Calculated properties

r2SCAN with HSE06 band edges predicts that a praseodymium dopant on a strontium site in Al₄Sc₂Sr₆O₁₅ (space group C2) (site 2b at 0 0.94 0.5, in the growth that favours it most) has a defect formation energy with EF halfway between the VBM and CBM of -1.27 eV. r2SCAN with HSE06 band edges gives an aluminum dopant on a zinc site in Zn₂CuCa₂P₃ (space group P6₃/mmc) (in the growth that favours it most) a defect formation energy with EF halfway between the VBM and CBM of 0.58 eV. r2SCAN with HSE06 band edges predicts that an arsenic self-interstitial in Cu₆As₄S₉ (space group P1) (in the growth that favours it most) (remark: further charges may be stable) has a defect formation energy with EF halfway between the VBM and CBM of 1.60 eV. r2SCAN+rVV10 with HSE06 band edges predicts that Te on In's site in In2MoO4(TeO3)2 (space group P21/c) (site 4e at 0.18 0.74 0.13, in the growth that favours it most) (remark: further charges may be stable) has a defect formation energy with EF halfway between the VBM and CBM of 0.59 eV. r2SCAN+rVV10 with HSE06 band edges gives a barium monovacancy in CuYBaTe₃ (space group Cmcm) (in the growth that favours it most) a defect formation energy with EF halfway between the VBM and CBM of 0.24 eV. r2SCAN with HSE06 band edges predicts that a fluorine dopant on an oxygen site in Y₂BaK₇B₁₅O₃₀ (space group R32) (site 18f at 0.04 0.15 0.63, in the growth that favours it most) has a defect formation energy with EF halfway between the VBM and CBM of 0.44 eV. r2SCAN with HSE06 band edges predicts that Al on Y's site in Sr6Y2Al4O15 (space group C2) (in the growth that favours it most) (remark: further charges may be stable) has a defect formation energy with EF halfway between the VBM and CBM of 1.22 eV. r2SCAN with HSE06 band edges gives O vacancy in Sc2(SeO3)2(SeO4) (space group P21/c) (site 4e at 0.27 0.72 0.88, in equilibrium with the phases into which the crystal would decompose) (remark: further charges may be stable; From another starting structure this defect rearranged the whole cell, so a lower form exists, its energies are upper limits, and its levels may be wrong) a defect formation energy with EF halfway between the VBM and CBM of 0.62 eV. r2SCAN with HSE06 band edges gives Ta on Mg's site in MgTa2O6 (space group Pbcn) (in the growth that favours it most) (remark: further charges may be stable) a defect formation energy with EF halfway between the VBM and CBM of -3.28 eV. r2SCAN with HSE06 band edges predicts that As vacancy in Hg2Ge2AsP3 (space group C2) (in the growth that favours it most) has a defect formation energy with EF halfway between the VBM and CBM of 1.39 eV. r2SCAN+rVV10 with HSE06 band edges predicts that a tin dopant on a bismuth site in Bi₃Ca₅F (space group I4/mcm) (site 4a at 0 0 0.25, in the growth that favours it most) has a defect formation energy with EF halfway between the VBM and CBM of 0.07 eV. r2SCAN with HSE06 band edges gives Te on S's site in Cu2ZnSiTe3S (space group Cm) (in the growth that favours it most) a defect formation energy with EF halfway between the VBM and CBM of -0.09 eV. r2SCAN with HSE06 band edges predicts that a nitrogen dopant on an oxygen site in V₂ZrCaO₈ (space group I-4m2) (site 8i at 0.2 0 0.66, in the growth that favours it most) (remark: further charges may be stable) has a defect formation energy with EF halfway between the VBM and CBM of 3.89 eV. r2SCAN with HSE06 band edges gives a nitrogen dopant on a sulfur site in 4H-zinc sulfide (site 2a at 0 0 0.19, in the growth that favours it most) (remark: further charges may be stable) a defect formation energy with EF halfway between the VBM and CBM of 1.48 eV. r2SCAN with HSE06 band edges gives a lithium dopant on a zinc site in Sn₃Zn₃Cu₆Se₄S₈ (space group Cm) (site 2a at 0.84 0 0.17, in the growth that favours it most) a defect formation energy with EF halfway between the VBM and CBM of 0.13 eV. r2SCAN+rVV10 with HSE06 band edges predicts that an aluminum dopant on a tin site in SnHgAg₂Te₂S₂ (space group C2) (in the growth that favours it most) has a defect formation energy with EF halfway between the VBM and CBM of 0.88 eV.